Simulation summary

| Crystal | System | Theory | Remark | ⁶⁷Zn Fermi contact parameter a [MHz] | b(⁶⁷Zn) (hyperfine convention A∥ = a + 2b) [MHz] |
|---|---|---|---|---|---|
| zincite (ZnO) | zinc-site silver complexed with a zinc vacancy defect, charge 0, spin 1/2, about Cs symmetry, nucleus: Zn with 4 O at 1.94 to 2.01 Å, 2.01 Å from the atom with the most spin | r2SCAN on HSE06 geometries | the isotropic part lacks core polarization | -18.6 | -2.00 |